- an O vacancy near the interface of amorphous SiO2 on amorphous InGaZnO4 (model 2), 2.3 Å into the amorphous InGaZnO4 from interface 1, total charge 0, reaction: the O vacancy + H2 → 2 H on its cations: RPBE (remark: one path at one site in one model; not checked against measurements) energy of the initial state relative to the neutral site alone and H2 in the gas 0.75 eV, energy of the transition state relative to the neutral site alone and H2 in the gas 1.69 eV, energy of the final state relative to the neutral site alone and H2 in the gas 0.23 eV